{"compound": "polar orthorhombic (Pca21) HfO2 with Ga on 9.38% of the cation sites and V on 9.38% of the cation sites", "system": "relaxed lattice parameters and positions (zero stress), one Hf26Ga3V3O64 SQS, no configurational averaging", "method": "r2SCAN+rVV10", "CN_eff(Ga)": 4.8, "mean bond length around Ga [angstrom]": 1.964, "CN_eff(Hf)": 6.4, "mean bond length around Hf [angstrom]": 2.112, "CN_eff(V)": 4.5, "mean bond length around V [angstrom]": 1.810}